First-principles data

monoclinic BaSrAg<sub>2</sub>S<sub>2</sub>Se (Cm) by BLYP (remark: doubtful: it includes the strain energy of another functional's geometry) => enthalpy of mixing ΔH<sub>mix</sub> from the C2/m end members Ba<sub>2</sub>Ag<sub>2</sub>S<sub>2</sub>Se and Sr<sub>2</sub>Ag<sub>2</sub>S<sub>2</sub>Se 5.410 meV per atom